Compound; Case; Method; Remark; Shortest bond from adsorbate In to surface O [angstrom]; Largest change in indium-carbon bond length on adsorption [angstrom]
InMe3 adsorbed on dried amorphous SiO2, with strained, exposed Si and 1.4 free OH per nm²; adsorbed as the whole molecule, 0.69 per square nanometre; r2SCAN+rVV10; "one small patch, and a learned potential made the glass; the surface is metastable, as it has a lower form; at best metastable, as a reacted form is lower in r2SCAN+rVV10"; 2.58; 0.025
InMe3 adsorbed on amorphous Al2O3 with 7.2 OH per nm²; adsorbed as the whole molecule, 0.90 per square nanometre; r2SCAN+rVV10; "one small patch, and a learned potential made the glass; the surface is metastable, as it has a lower form; at best metastable, as a reacted form is lower in r2SCAN+rVV10; a bond of the surface opens"; 2.29; 0.028